Computed values

Within PBEsol ΔSCF on r2SCAN geometries, P(Al) in α-Al2O3 (charge -2, atom: Al with 6 O at 1.82 to 2.35 Å, 2.5 Å from the defect) (remark: such values missed their lab check, which had only other elements) is found to have an Al 2p binding energy shift with respect to the pristine bulk of -0.81 eV.